Simulation summary

BaIn8 in I4/mmm, No. 139 by r²SCAN → plasma frequency 5.14 eV, rms Fermi velocity 8.58 ×10⁵ m/s, resistivity times mean free path 17.0 ×10⁻¹⁶ Ω m², lowest plasma frequency 4.59 eV, highest plasma frequency 6.10 eV, resistivity times mean free path along best axis 12.6 ×10⁻¹⁶ Ω m²
Y2Pd2In in Immm, No. 71 by r²SCAN → plasma frequency 4.09 eV, rms Fermi velocity 5.00 ×10⁵ m/s, resistivity times mean free path 15.7 ×10⁻¹⁶ Ω m², lowest plasma frequency 2.70 eV, highest plasma frequency 4.98 eV, resistivity times mean free path along best axis 11.8 ×10⁻¹⁶ Ω m²
Sc5Ni4Cu in P4/mmm, No. 123 by r²SCAN → plasma frequency 5.58 eV, rms Fermi velocity 5.26 ×10⁵ m/s, resistivity times mean free path 8.60 ×10⁻¹⁶ Ω m², lowest plasma frequency 4.65 eV, highest plasma frequency 5.99 eV, resistivity times mean free path along best axis 7.76 ×10⁻¹⁶ Ω m²
Sc6Pd7Al16 in Fm-3m, No. 225 by r²SCAN → plasma frequency 2.43 eV, rms Fermi velocity 2.76 ×10⁵ m/s, resistivity times mean free path 27.4 ×10⁻¹⁶ Ω m², spin polarisation of current -11 %
SrIrCu2 in R-3m, No. 166 by r²SCAN → plasma frequency 4.00 eV, rms Fermi velocity 4.85 ×10⁵ m/s, resistivity times mean free path 16.0 ×10⁻¹⁶ Ω m², lowest plasma frequency 2.66 eV, highest plasma frequency 4.52 eV, resistivity times mean free path along best axis 12.1 ×10⁻¹⁶ Ω m²
WCo5 in P-62m, No. 189 by r²SCAN → plasma frequency 3.98 eV, rms Fermi velocity 2.69 ×10⁵ m/s, resistivity times mean free path 9.23 ×10⁻¹⁶ Ω m², lowest plasma frequency 3.79 eV, highest plasma frequency 4.35 eV, resistivity times mean free path along best axis 7.39 ×10⁻¹⁶ Ω m²
Ba3GaSn3 in C2/m by r²SCAN → plasma frequency 1.23 eV, rms Fermi velocity 2.52 ×10⁵ m/s, resistivity times mean free path 91.5 ×10⁻¹⁶ Ω m², lowest plasma frequency 0.71 eV, highest plasma frequency 1.67 eV, resistivity times mean free path along best axis 58.1 ×10⁻¹⁶ Ω m²
Y5IrTe4 in I4/mmm by r²SCAN+rVV10 → plasma frequency 3.18 eV, rms Fermi velocity 4.46 ×10⁵ m/s, resistivity times mean free path 25.1 ×10⁻¹⁶ Ω m², lowest plasma frequency 0.93 eV, highest plasma frequency 3.84 eV, resistivity times mean free path along best axis 17.6 ×10⁻¹⁶ Ω m²
Ba2PdAg in P21/m by r²SCAN → plasma frequency 3.43 eV, rms Fermi velocity 4.99 ×10⁵ m/s, resistivity times mean free path 22.1 ×10⁻¹⁶ Ω m², lowest plasma frequency 3.11 eV, highest plasma frequency 3.76 eV, resistivity times mean free path along best axis 19.4 ×10⁻¹⁶ Ω m²
GaAl8 in I4/mmm by r²SCAN → plasma frequency 10.81 eV, rms Fermi velocity 14.1 ×10⁵ m/s, resistivity times mean free path 6.31 ×10⁻¹⁶ Ω m², lowest plasma frequency 10.72 eV, highest plasma frequency 10.97 eV, resistivity times mean free path along best axis 6.08 ×10⁻¹⁶ Ω m²
SrMgAu2Si in I-4m2, No. 119 by r²SCAN → plasma frequency 4.66 eV, rms Fermi velocity 6.83 ×10⁵ m/s, resistivity times mean free path 16.5 ×10⁻¹⁶ Ω m², lowest plasma frequency 4.31 eV, highest plasma frequency 4.82 eV, resistivity times mean free path along best axis 15.2 ×10⁻¹⁶ Ω m²
Mg8Pt2Cu in Immm, No. 71 by r²SCAN → plasma frequency 5.60 eV, rms Fermi velocity 8.18 ×10⁵ m/s, resistivity times mean free path 13.5 ×10⁻¹⁶ Ω m², lowest plasma frequency 4.58 eV, highest plasma frequency 6.33 eV, resistivity times mean free path along best axis 11.3 ×10⁻¹⁶ Ω m²
Ta2MoGa in P4/mmm, No. 123 by r²SCAN → plasma frequency 4.41 eV, rms Fermi velocity 4.43 ×10⁵ m/s, resistivity times mean free path 12.4 ×10⁻¹⁶ Ω m², lowest plasma frequency 4.01 eV, highest plasma frequency 4.60 eV, resistivity times mean free path along best axis 11.7 ×10⁻¹⁶ Ω m²
BaCa2MgCu in P4/mmm, No. 123 by r²SCAN → plasma frequency 2.77 eV, rms Fermi velocity 3.69 ×10⁵ m/s, resistivity times mean free path 26.4 ×10⁻¹⁶ Ω m², lowest plasma frequency 2.75 eV, highest plasma frequency 2.80 eV, resistivity times mean free path along best axis 22.7 ×10⁻¹⁶ Ω m²
YFe10Si2 in Immm, No. 71 by r²SCAN → plasma frequency 3.48 eV, rms Fermi velocity 3.20 ×10⁵ m/s, resistivity times mean free path 15.9 ×10⁻¹⁶ Ω m², lowest plasma frequency 3.27 eV, highest plasma frequency 3.76 eV, resistivity times mean free path along best axis 14.9 ×10⁻¹⁶ Ω m²
ScFeCoB2 in I-4m2, No. 119 by r²SCAN → plasma frequency 4.11 eV, rms Fermi velocity 4.21 ×10⁵ m/s, resistivity times mean free path 13.5 ×10⁻¹⁶ Ω m², lowest plasma frequency 3.89 eV, highest plasma frequency 4.51 eV, resistivity times mean free path along best axis 12.7 ×10⁻¹⁶ Ω m²
Ca2AuGe3 in Fddd by r²SCAN → plasma frequency 1.97 eV, rms Fermi velocity 4.80 ×10⁵ m/s, resistivity times mean free path 62.2 ×10⁻¹⁶ Ω m², lowest plasma frequency 1.50 eV, highest plasma frequency 2.24 eV, resistivity times mean free path along best axis 50.4 ×10⁻¹⁶ Ω m²
RhPdSn4 in P4/mmm by r²SCAN → plasma frequency 5.77 eV, rms Fermi velocity 8.73 ×10⁵ m/s, resistivity times mean free path 14.0 ×10⁻¹⁶ Ω m², lowest plasma frequency 5.41 eV, highest plasma frequency 5.94 eV, resistivity times mean free path along best axis 13.5 ×10⁻¹⁶ Ω m²
Sc3RhIr2Sn3 in P-62m by r²SCAN → plasma frequency 3.56 eV, rms Fermi velocity 4.58 ×10⁵ m/s, resistivity times mean free path 18.5 ×10⁻¹⁶ Ω m², lowest plasma frequency 2.90 eV, highest plasma frequency 4.61 eV, resistivity times mean free path along best axis 11.7 ×10⁻¹⁶ Ω m²
SrRhCuSb2 in P4/nmm, No. 129 by r²SCAN → plasma frequency 3.84 eV, rms Fermi velocity 4.69 ×10⁵ m/s, resistivity times mean free path 17.5 ×10⁻¹⁶ Ω m², lowest plasma frequency 1.56 eV, highest plasma frequency 4.57 eV, resistivity times mean free path along best axis 12.5 ×10⁻¹⁶ Ω m²
Ta2W3Mo2 in C2/m, No. 12 by r²SCAN → plasma frequency 6.57 eV, rms Fermi velocity 7.97 ×10⁵ m/s, resistivity times mean free path 9.52 ×10⁻¹⁶ Ω m², lowest plasma frequency 6.51 eV, highest plasma frequency 6.65 eV, resistivity times mean free path along best axis 9.01 ×10⁻¹⁶ Ω m²
Au6ZnSn2 in Cmmm by r²SCAN → plasma frequency 5.49 eV, rms Fermi velocity 7.93 ×10⁵ m/s, resistivity times mean free path 14.2 ×10⁻¹⁶ Ω m², lowest plasma frequency 5.36 eV, highest plasma frequency 5.61 eV, resistivity times mean free path along best axis 13.4 ×10⁻¹⁶ Ω m²
NiPt6Cu in P4/mmm, No. 123 by r²SCAN → plasma frequency 4.97 eV, rms Fermi velocity 3.92 ×10⁵ m/s, resistivity times mean free path 8.62 ×10⁻¹⁶ Ω m², lowest plasma frequency 4.81 eV, highest plasma frequency 5.04 eV, resistivity times mean free path along best axis 8.47 ×10⁻¹⁶ Ω m²
Sc3CSe2 in C2/m, No. 12 by r²SCAN → plasma frequency 3.31 eV, rms Fermi velocity 4.50 ×10⁵ m/s, resistivity times mean free path 21.1 ×10⁻¹⁶ Ω m², lowest plasma frequency 2.39 eV, highest plasma frequency 3.74 eV, resistivity times mean free path along best axis 16.8 ×10⁻¹⁶ Ω m²
ZnGe2P in Pmm2, No. 25 by r²SCAN → plasma frequency 3.58 eV, rms Fermi velocity 7.86 ×10⁵ m/s, resistivity times mean free path 32.0 ×10⁻¹⁶ Ω m², lowest plasma frequency 2.03 eV, highest plasma frequency 5.45 eV, resistivity times mean free path along best axis 15.7 ×10⁻¹⁶ Ω m²
NbFe3Al2 in C2/m by r²SCAN → plasma frequency 2.23 eV, rms Fermi velocity 2.03 ×10⁵ m/s, resistivity times mean free path 22.2 ×10⁻¹⁶ Ω m², lowest plasma frequency 1.30 eV, highest plasma frequency 2.91 eV, resistivity times mean free path along best axis 13.9 ×10⁻¹⁶ Ω m²
Ca2La in Cmcm, No. 63 by r²SCAN → plasma frequency 2.10 eV, rms Fermi velocity 3.02 ×10⁵ m/s, resistivity times mean free path 36.0 ×10⁻¹⁶ Ω m², lowest plasma frequency 1.46 eV, highest plasma frequency 2.55 eV, resistivity times mean free path along best axis 25.2 ×10⁻¹⁶ Ω m²
LaSc2MgCu4 in R-3m, No. 166 by r²SCAN → plasma frequency 3.27 eV, rms Fermi velocity 3.52 ×10⁵ m/s, resistivity times mean free path 16.9 ×10⁻¹⁶ Ω m², lowest plasma frequency 3.18 eV, highest plasma frequency 3.43 eV, resistivity times mean free path along best axis 15.8 ×10⁻¹⁶ Ω m²
SrCa3Sn12 in P4/mmm, No. 123 by r²SCAN → plasma frequency 4.72 eV, rms Fermi velocity 9.32 ×10⁵ m/s, resistivity times mean free path 22.3 ×10⁻¹⁶ Ω m², lowest plasma frequency 4.70 eV, highest plasma frequency 4.74 eV, resistivity times mean free path along best axis 22.3 ×10⁻¹⁶ Ω m²
CaNiAs in P-6m2 by r²SCAN → plasma frequency 4.70 eV, rms Fermi velocity 5.36 ×10⁵ m/s, resistivity times mean free path 13.1 ×10⁻¹⁶ Ω m², lowest plasma frequency 2.25 eV, highest plasma frequency 5.53 eV, resistivity times mean free path along best axis 10.1 ×10⁻¹⁶ Ω m²
PdPt2B in Imma, No. 74 by r²SCAN → plasma frequency 4.95 eV, rms Fermi velocity 4.74 ×10⁵ m/s, resistivity times mean free path 10.3 ×10⁻¹⁶ Ω m², lowest plasma frequency 4.32 eV, highest plasma frequency 5.35 eV, resistivity times mean free path along best axis 9.18 ×10⁻¹⁶ Ω m²
Ca4MgAg in P4/mmm, No. 123 by r²SCAN → plasma frequency 4.51 eV, rms Fermi velocity 5.36 ×10⁵ m/s, resistivity times mean free path 15.0 ×10⁻¹⁶ Ω m², lowest plasma frequency 4.30 eV, highest plasma frequency 4.62 eV, resistivity times mean free path along best axis 14.1 ×10⁻¹⁶ Ω m²